DFT results

ordered Mg0.5Zn0.5O (space group P4/mmm) was studied in MACE-MPA-0+D3(BJ) (machine-learned potential), where its E_mix (ref. ZnO and MgO, both Fm-3m) equals -6.519 meV per atom. Within PET-MAD-S 1.6 (machine-learned potential), ordered Mg0.75Zn0.25O (space group Pm-3m) is found to have an E_mix (ref. ZnO and MgO, both Fm-3m) of -2.738 meV per atom.